Crystal, System, Functional, Remark, Isotropic ¹⁷O hyperfine coupling a [MHz], Axial ¹⁷O hyperfine coupling b (A∥ = a + 2b) [MHz], Quadrupole coupling eQVzz/h of ¹⁷O [MHz], Net spin on the atom (in its Voronoi cell) [electrons]
m-HfO₂, "Sn-S pair (Sn(Hf)–S(O)), charge +1, spin 1/2, on the O site with 3 Hf at a mean 2.08 Å, about C1 symmetry, nucleus: O with 4 Hf at 2.15 to 2.24 Å, 2.84 Å from the atom with the most spin", PBEsol on HSE06 geometries, this charge is never the stable one, -8.74, -7.42, -0.64, 0.049